Calculated properties

[r2SCAN+D3(BJ)-ATM] InTeS2 [R-3m], (11-20) surface, 5.7 Å film (remark: doubtful: the k-mesh, or the interpolation on it, may be too coarse): mean density of states in a window of roughly ±0.2 eV centred on E_F = 0.280 states/eV per atom
[hybrid DFT (HSE06)] SrSi2-type BaSi₂, substitutional Be on the Si site, doped with 12.5% beryllium (remark: doubtful): cell spin magnetic moment = 0.250 μB, largest atomic spin magnetic moment = 0.010 μB